First-principles data

DFT-r2SCAN gives Ti3Si2 (space group P4/mbm) a ΔH_f of -0.80 eV per atom.
DFT-r2SCAN gives tetragonal ZrCuGa₂ (space group P4/mmm, no. 123) a ΔH_f of -0.47 eV per atom.
r2SCAN+rVV10 predicts that monoclinic NaHf₃Te₆ (space group C2/m, no. 12) has a ΔH_f of -1.00 eV per atom.
DFT-r2SCAN predicts that cubic TiCo₄Ga₃ (space group Im3̄m, no. 229) has a ΔH_f of -0.30 eV per atom.